Simulation summary

## Zn$_3$Mn [Pm$\bar{3}$m]
GGA-PBEsol results
remark: not the ground state
elastic Debye temperature: 388.4 K

## GaIn$_2$Sb$_2$As [Imm2]
PET-OMAD-S (machine-learned potential) results
elastic Debye temperature: 207.8 K

## ZnLiPTe$_4$ [I$\bar{4}$]
GGA-PBEsol results
elastic Debye temperature: 137.7 K

## Al$_3$Ga$_3$NAs$_5$ [Pmm2]
GFN1-xTB (tight binding) results
elastic Debye temperature: 303.4 K

## CoLa$_2$O$_4$ [Cmmm]
MACE-MPA-0 (machine-learned potential) results
remark: not the ground state
elastic Debye temperature: 394.5 K

## WZ InP
GGA-PBEsol results
elastic Debye temperature: 292.7 K
experimental value: InP (zincblende, F-43m): Debye temperature = 321 K (300 K)

## Ru2GeSi [Fm-3m]
GGA-PBE results
elastic Debye temperature: 431.6 K

## Li$_2$SbVO$_6$ [R$\bar{3}$]
GGA-PBEsol results
elastic Debye temperature: 702.0 K

## CoMn [Pm$\bar{3}$m]
r²SCAN results
elastic Debye temperature: 544.2 K

## GeSi$_7$ [P$\bar{4}$m2]
r²SCAN results
elastic Debye temperature: 600.4 K

## In$_3$PAs$_2$ [Imm2]
PET-OMAD-S (machine-learned potential) results
elastic Debye temperature: 249.4 K

## Pb$_2$MgSSe$_2$ [P$\bar{3}$m1]
GGA-PBE results
elastic Debye temperature: 227.4 K